Calculated properties

Li₂AgIn (space group F4̄3m), Fuchs–Sondheimer p = 0, no grain-boundary scattering, averaged over orientations | r2SCAN+SOC + a Boltzmann size-effect model (remark: not checked against measurements; its bulk resistivity comes from a calculation that missed its lab check) | electrical resistivity as a 5 nm thin film at 295 K: 17.1 μΩ·cm | electrical resistivity as a 10 nm thin film at 295 K: 12.7 μΩ·cm | electrical resistivity as a 20 nm thin film at 295 K: 10.3 μΩ·cm | electrical resistivity as a 50 nm thin film at 295 K: 8.86 μΩ·cm
isolated system of one neutral potassium atom and one neutral molybdenum atom, energies in the center-of-mass system, classical scattering by the repulsive branch of the lowest state identified | scalar-relativistic PBE0 (remark: not checked against measurements) | MTCS at 100 eV: 4.07 Å² | MTCS at 300 eV: 2.46 Å² | MTCS at 1000 eV: 1.28 Å² | MTCS at 3000 eV: 0.622 Å²
Lu-substituted wurtzite AlN (16.7% cation-site substitution), (0001)-oriented film at +1% biaxial strain, single Al₄₀Lu₈N₄₈ special quasirandom structure | r²SCAN (remark: not checked against measurements) | ε_11^S (static, ⊥ c): 8.77 | c-axis static dielectric constant, strain-clamped: 11.10
isolated system of one neutral beryllium atom and one neutral zinc atom, lowest-lying state found, central collision (b = 0), energy in the centre-of-mass frame | scalar-relativistic LDA (remark: not checked against measurements) | closest-approach distance at 1 eV: 1.809 Å | closest-approach distance at 3 eV: 1.574 Å | closest-approach distance at 10 eV: 1.238 Å | closest-approach distance at 30 eV: 0.937 Å | closest-approach distance at 100 eV: 0.678 Å | closest-approach distance at 300 eV: 0.4824 Å